*MoO$_2$F → *MoO$_2$ + *F on Mo(110) predosed with oxygen to 10.7 atoms nm⁻² (surface cell area 1.12 nm²) was studied in harmonic transition-state theory on rev-vdW-DF2 (remark: this method missed its lab check on clean surfaces' barriers; the layer rearranges into a higher form than its reference, and a lower one may exist; the layer has a lower arrangement that the search missed; the barrier may be too high, as the path starts above the reactants' lowest state; the surface itself rearranges), where its log10 of the forward rate coefficient in s⁻¹ at 200 °C equals -11.1, its log10 of the forward rate coefficient in s⁻¹ at 300 °C equals -7.1, its log10 of the forward rate coefficient in s⁻¹ at 400 °C equals -4.2 and its log10 k$_b$ (s⁻¹ per site, unit coverages) at 300 °C equals 2.3. the dissociation step *CH$_3$CH(C)NC(CH$_3$)N → *CH$_3$C(N)N + *CH$_3$CHC on the (0001) facet of Co was studied in harmonic transition-state theory on r²SCAN+rVV10//rev-vdW-DF2 (remark: the same calculation in rev-vdW-DF2 missed its lab check on barriers), where its log10 of the forward rate coefficient in s⁻¹ at 200 °C equals 8.9, its log10 of the forward rate coefficient in s⁻¹ at 300 °C equals 9.7, its log10 of the forward rate coefficient in s⁻¹ at 400 °C equals 10.2 and its log10 k$_b$ (s⁻¹ per site, unit coverages) at 300 °C equals 5.1. Within harmonic transition-state theory on rev-vdW-DF2, *CH$_3$N → *CH$_2$N + *H on the Co/Si-terminated CoSi(100) facet (remark: this method missed its lab check on barriers) is found to have a log10 of the forward rate coefficient in s⁻¹ at 200 °C of 6.8, a log10 of the forward rate coefficient in s⁻¹ at 300 °C of 7.8, a log10 of the forward rate coefficient in s⁻¹ at 400 °C of 8.5 and a log10 k$_b$ (s⁻¹ per site, unit coverages) at 300 °C of 10.6. Within harmonic transition-state theory on rev-vdW-DF2, CNH(a) → NH(a) + C(a) on the ruthenium (0001) surface (remark: this method missed its lab check on barriers) is found to have a log10 of the forward rate coefficient in s⁻¹ at 200 °C of 3.0, a log10 of the forward rate coefficient in s⁻¹ at 300 °C of 4.7, a log10 of the forward rate coefficient in s⁻¹ at 400 °C of 5.9 and a log10 k$_b$ (s⁻¹ per site, unit coverages) at 300 °C of -3.4. the reaction NiCp2* + H* → Ni(Cp)* + CpH* on Si-terminated NiSi2(111) was studied in harmonic transition-state theory on optB88-vdW//rev-vdW-DF2 (remark: the same calculation in rev-vdW-DF2 missed its lab check on barriers; the path may rise further; only an estimate, as no saddle converged), where its log10 of the forward rate constant in s⁻¹ at 200 °C, per site at unit coverages equals 6.8, its log10 of the forward rate constant in s⁻¹ at 300 °C, per site at unit coverages equals 8.0, its log10 of the forward rate constant in s⁻¹ at 400 °C, per site at unit coverages equals 8.8 and its log10 k$_b$ (s⁻¹ per site, unit coverages) at 300 °C equals -9.5. Within harmonic transition-state theory on rev-vdW-DF2, the reaction IrF* → Ir* + F* on Ir(211) precovered with 7.3 CO per nm² (surface cell area 1.09 nm²) (remark: this method missed its lab check on clean surfaces' barriers; the layer rearranges into a higher form than its reference, and a lower one may exist; the layer has a lower arrangement that the search missed) is found to have a log10 of the forward rate coefficient in s⁻¹ at 200 °C of 3.2, a log10 of the forward rate coefficient in s⁻¹ at 300 °C of 4.8 and a log10 of the forward rate coefficient in s⁻¹ at 400 °C of 5.8. Within harmonic transition-state theory on r²SCAN+rVV10//rev-vdW-DF2, the reaction Ti(HCl)(NH)Cl* → Ti(NH)Cl* + HCl* on N/Ti-terminated TiN(100) (remark: the same calculation in rev-vdW-DF2 missed its lab check on barriers; freeing the products takes more than this barrier; a reactant or product has no intact minimum) is found to have a log10 of the forward rate coefficient in s⁻¹ at 200 °C of 12.1, a log10 of the forward rate coefficient in s⁻¹ at 300 °C of 12.2 and a log10 of the forward rate coefficient in s⁻¹ at 400 °C of 12.2. the surface step MoOCl$_4$* + SiH$_3$* → MoOCl$_3$* + SiH$_3$Cl* on the silicon-terminated (112) face of tetragonal MoSi$_2$ was studied in harmonic transition-state theory on RPBE//rev-vdW-DF2 (remark: the surface itself rearranges; the path may rise further; only an estimate, as no saddle converged), where its log10 of the forward rate constant in s⁻¹ at 200 °C, per site at unit coverages equals 4.2, its log10 of the forward rate constant in s⁻¹ at 300 °C, per site at unit coverages equals 5.5 and its log10 of the forward rate constant in s⁻¹ at 400 °C, per site at unit coverages equals 6.3. Within harmonic transition-state theory on optB88-vdW//rev-vdW-DF2, loss of one F atom from adsorbed Al(C$_2$H$_5$)F to the surface, forming Al(C$_2$H$_5$)* and F*, on Al-terminated Al$_3$Ta(110) (remark: the same calculation in rev-vdW-DF2 missed its lab check on barriers) is found to have a log10 of the forward rate coefficient in s⁻¹ at 200 °C of 6.4, a log10 of the forward rate coefficient in s⁻¹ at 300 °C of 7.7 and a log10 of the forward rate coefficient in s⁻¹ at 400 °C of 8.7. the surface step ScCl* + H* → Sc* + HCl* on Al$_3$Sc(111) terminated by both Al and Sc was studied in harmonic transition-state theory on rev-vdW-DF2 (remark: this method missed its lab check on barriers; no saddle, and the path may rise further), where its log10 of the forward rate constant in s⁻¹ at 200 °C, per site at unit coverages equals -16.6, its log10 of the forward rate constant in s⁻¹ at 300 °C, per site at unit coverages equals -11.2, its log10 of the forward rate constant in s⁻¹ at 400 °C, per site at unit coverages equals -7.3 and its log10 k$_b$ (s⁻¹ per site, unit coverages) at 300 °C equals 11.7. MoO(NH)Cl$_2$* → MoOCl$_2$* + NH* on the Mo/N-terminated β-Mo$_2$N(001) surface was studied in harmonic transition-state theory on optB88-vdW//rev-vdW-DF2 (remark: the same calculation in rev-vdW-DF2 missed its lab check on barriers), where its log10 of the forward rate coefficient in s⁻¹ at 200 °C equals -1.4, its log10 of the forward rate coefficient in s⁻¹ at 300 °C equals 1.1, its log10 of the forward rate coefficient in s⁻¹ at 400 °C equals 2.9 and its log10 k$_b$ (s⁻¹ per site, unit coverages) at 300 °C equals 4.1. Within harmonic transition-state theory on RPBE//rev-vdW-DF2, the CH$_3$OH* + O* → CH$_3$O* + OH* step on the (110) surface of W (remark: a lower minimum lies just before the saddle) is found to have a log10 of the forward rate constant in s⁻¹ at 200 °C, per site at unit coverages of 7.9, a log10 of the forward rate constant in s⁻¹ at 300 °C, per site at unit coverages of 8.6 and a log10 of the forward rate constant in s⁻¹ at 400 °C, per site at unit coverages of 9.2. the reaction Co(Me-amd)* + H* → Co* + HMe-amd* on Si-terminated CoSi2(111) (HMe-amd: N,N'-dimethylacetamidine, Me-amd: N,N'-dimethylacetamidinate) was studied in harmonic transition-state theory on RPBE//rev-vdW-DF2 (remark: only an estimate, as no saddle converged), where its log10 of the forward rate constant in s⁻¹ at 200 °C, per site at unit coverages equals 1.4, its log10 of the forward rate constant in s⁻¹ at 300 °C, per site at unit coverages equals 3.4, its log10 of the forward rate constant in s⁻¹ at 400 °C, per site at unit coverages equals 4.8 and its log10 k$_b$ (s⁻¹ per site, unit coverages) at 300 °C equals 9.1. Within harmonic transition-state theory on RPBE//rev-vdW-DF2, the reaction P2* → 2 P* on Al-terminated θ-CuAl2(001) (remark: the surface itself rearranges) is found to have a log10 of the forward rate coefficient in s⁻¹ at 200 °C of 10.0, a log10 of the forward rate coefficient in s⁻¹ at 300 °C of 10.5 and a log10 of the forward rate coefficient in s⁻¹ at 400 °C of 10.8. Within harmonic transition-state theory on r²SCAN+rVV10//rev-vdW-DF2, CH$_3$CH$_2$CH$_2$(ads) → CH$_3$CHCH$_2$(ads) + H(ads) on the Rh(211) surface (remark: the same calculation in rev-vdW-DF2 missed its lab check on barriers; the slab's lower magnetic state isn't used) is found to have a log10 of the forward rate coefficient in s⁻¹ at 200 °C of 12.9, a log10 of the forward rate coefficient in s⁻¹ at 300 °C of 12.8, a log10 of the forward rate coefficient in s⁻¹ at 400 °C of 12.8 and a log10 k$_b$ (s⁻¹ per site, unit coverages) at 300 °C of 6.8. Within harmonic transition-state theory on r²SCAN+rVV10//rev-vdW-DF2, the reaction Al(CH2CHCH2)I2* → Al(CH2CHCH2)I* + I* on Al/Ir-terminated IrAl(110) (remark: the same calculation in rev-vdW-DF2 missed its lab check on barriers) is found to have a log10 of the forward rate coefficient in s⁻¹ at 200 °C of 9.9, a log10 of the forward rate coefficient in s⁻¹ at 300 °C of 10.3, a log10 of the forward rate coefficient in s⁻¹ at 400 °C of 10.5, a log10 k$_b$ (s⁻¹ per site, unit coverages) at 300 °C of 9.5 and a log10 of the reaction probability per incident gas molecule at 300 °C of 0.0. Within harmonic transition-state theory on RPBE//rev-vdW-DF2, the reaction Pt(cyclo[CCHCHCHCH])* → Pt* + cyclo[CCHCHCHCH]* on Si-terminated PtSi(011) (axes b < a < c) (remark: the saddle has no imaginary mode on a rigid slab) is found to have a log10 of the forward rate coefficient in s⁻¹ at 200 °C of 7.1, a log10 of the forward rate coefficient in s⁻¹ at 300 °C of 8.1, a log10 of the forward rate coefficient in s⁻¹ at 400 °C of 8.9 and a log10 k$_b$ (s⁻¹ per site, unit coverages) at 300 °C of 10.2. Within harmonic transition-state theory on rev-vdW-DF2, the conversion of adsorbed Al(CH$_3$)$_3$Cl and adsorbed Ti(CH$_3$)Cl$_2$ into adsorbed Ti(CH$_3$)$_2$Cl$_2$ and adsorbed Al(CH$_3$)$_2$Cl on Al-terminated Al$_3$Ti(110) (remark: this method missed its lab check on barriers; the saddle is only one stage's, and another may be higher; DFT didn't follow the whole path) is found to have a log10 of the forward rate constant in s⁻¹ at 200 °C, per site at unit coverages of 10.5, a log10 of the forward rate constant in s⁻¹ at 300 °C, per site at unit coverages of 10.8 and a log10 of the forward rate constant in s⁻¹ at 400 °C, per site at unit coverages of 10.9. the elementary step TiI₃* → TiI₂* + I* on the Al-terminated (110) surface of γ-TiAl was studied in harmonic transition-state theory on optB88-vdW//rev-vdW-DF2 (remark: the same calculation in rev-vdW-DF2 missed its lab check on barriers), where its log10 of the forward rate coefficient in s⁻¹ at 200 °C equals 9.4, its log10 of the forward rate coefficient in s⁻¹ at 300 °C equals 9.9, its log10 of the forward rate coefficient in s⁻¹ at 400 °C equals 10.2 and its log10 k$_b$ (s⁻¹ per site, unit coverages) at 300 °C equals 11.5. Within harmonic transition-state theory on optB88-vdW//rev-vdW-DF2, the reaction RuF5* + AlH3* → AlH3F* + RuF4* on Al-terminated RuAl(100) (remark: the same calculation in rev-vdW-DF2 missed its lab check on barriers) is found to have a log10 of the forward rate constant in s⁻¹ at 200 °C, per site at unit coverages of 5.4, a log10 of the forward rate constant in s⁻¹ at 300 °C, per site at unit coverages of 6.8, a log10 of the forward rate constant in s⁻¹ at 400 °C, per site at unit coverages of 7.8 and a log10 k$_b$ (s⁻¹ per site, unit coverages) at 300 °C of -13.3. Within harmonic transition-state theory on r²SCAN+rVV10//rev-vdW-DF2, Br loss from SiBr$_2$CH$_3$* to give SiBrCH$_3$* and Br* on Si-terminated C49-TiSi$_2$(021) (a axis shortest, b axis longest) (remark: the same calculation in rev-vdW-DF2 missed its lab check on barriers; no saddle, as the path falls straight to the products) is found to have a log10 of the forward rate coefficient in s⁻¹ at 200 °C of 8.4, a log10 of the forward rate coefficient in s⁻¹ at 300 °C of 9.2, a log10 of the forward rate coefficient in s⁻¹ at 400 °C of 9.8 and a log10 k$_b$ (s⁻¹ per site, unit coverages) at 300 °C of 2.9. formation of cyclo[C(CH$_2$CH$_3$)CH$_2$CH$_2$CH$_2$CH]* and H* from cyclo[C(CH$_2$CH$_3$)CH$_2$CH$_2$CH$_2$CH$_2$]* on the CoAl(110) facet with Al/Co termination was studied in harmonic transition-state theory on r²SCAN+rVV10//rev-vdW-DF2 (remark: the same calculation in rev-vdW-DF2 missed its lab check on barriers; no saddle, as the path falls straight to the products; the slab's lower magnetic state isn't used), where its log10 of the forward rate coefficient in s⁻¹ at 200 °C equals 13.0, its log10 of the forward rate coefficient in s⁻¹ at 300 °C equals 13.1, its log10 of the forward rate coefficient in s⁻¹ at 400 °C equals 13.1 and its log10 k$_b$ (s⁻¹ per site, unit coverages) at 300 °C equals 2.3. the reaction CH3CH2CH3* → CH3CH2CH2* + H* on Ru/Si-terminated CsCl-type RuSi(110) was studied in harmonic transition-state theory on r²SCAN+rVV10//rev-vdW-DF2 (remark: the same calculation in rev-vdW-DF2 missed its lab check on barriers), where its log10 of the forward rate coefficient in s⁻¹ at 200 °C equals 1.4, its log10 of the forward rate coefficient in s⁻¹ at 300 °C equals 3.2, its log10 of the forward rate coefficient in s⁻¹ at 400 °C equals 4.5, its log10 k$_b$ (s⁻¹ per site, unit coverages) at 300 °C equals 8.2 and its log10 of the reaction probability per incident gas molecule at 300 °C equals -8.4. Within harmonic transition-state theory on RPBE//rev-vdW-DF2, the reaction W(cyclo[CCHCHCHCHCH])(C6H6)* → W(C6H6)* + cyclo[CCHCHCHCHCH]* on Si-terminated tetragonal WSi2(112) is found to have a log10 of the forward rate coefficient in s⁻¹ at 200 °C of 12.1, a log10 of the forward rate coefficient in s⁻¹ at 300 °C of 12.3, a log10 of the forward rate coefficient in s⁻¹ at 400 °C of 12.4 and a log10 k$_b$ (s⁻¹ per site, unit coverages) at 300 °C of -4.9.